DFT results

The (110) surface of cadmium telluride [F-43m] (relaxed 1×1 slab, Cd–Te-terminated on both sides, thickness 18.5 Å, interlayer spacing 2.32 Å at the cleavage plane) was studied in r2SCAN meta-GGA (remark: on a k-mesh that may miss the band edges), where its computed slab bandgap with surface states equals 1.52 eV.
Within DD-PBE0 on r2SCAN+rVV10 geometries, TiO₂ (anatase, 8 f.u.) with 4 of the O sites occupied by F and 1 of the Ti sites vacant (most favorable arrangement found, P2 symmetry, no external stress) (remark: not checked against measurements) is found to have a computed band gap of 3.86 eV.